DFT results

compound  space group  theory  calculated E_gap [eV]
Mg2ZnO3  I4/mmm  PBE0@PBE  5.0
Zn2InGa3Te8  C2  HSEsol  1.7